{"formula": "amorphous mixed oxide of indium, gallium and zinc in the atomic proportions 1:2:1", "case": "Zn atom (bonded to 4 O at 1.90 to 2.17 Å), defect-free, quenched sample 7", "xc": "r²SCAN", "remark": "such values missed their lab check; a learned potential made the glass", "⁶⁷Zn quadrupole coupling constant (C_Q) [MHz]": 27.9, "quadrupole asymmetry parameter η": 0.22}
{"formula": "amorphous oxide of In and Zn in the atomic ratio 1:3", "case": "Zn atom (bonded to 5 O; to 4 O without the defect; 2.67 Å from the defect) at interstitial H (charge -1; as a hydroxyl; nearest metals Zn at 2.5 Å, In at 2.5 Å, Zn at 2.6 Å, In at 2.7 Å and Zn at 2.7 Å)", "xc": "LAK on r2SCAN geometries", "remark": "such values missed their lab check; a learned potential made the glass; it may ionize in a larger cell; metals trap two of the electrons, and in HSE06 such forms are almost never as stable as charge +1", "⁶⁷Zn quadrupole coupling constant (C_Q) [MHz]": 26.8}